Simulation summary

formula	space group	theory	E_f [eV atom⁻¹]
In3Al3S2Te4	Cm, No. 8	rev-vdW-DF2	-0.44
Ca4ZnCu5Al2	Amm2, No. 38	r2SCAN	-0.21
NaAu3HfTe4	P-43m	PBEsol	-0.40
Ti5Al4	P63/mcm	PET-OMat-S (machine-learned potential)	-0.34
MgZrSi2O7	C2, No. 5	r2SCAN	-3.27
SrAuAs	P-6m2, No. 187	RPA@r2SCAN	-0.95
BaAgCuBi2	P4/nmm, No. 129	r2SCAN+rVV10+SOC	-0.44
BaPtGe3	I4mm, No. 107	r2SCAN	-0.68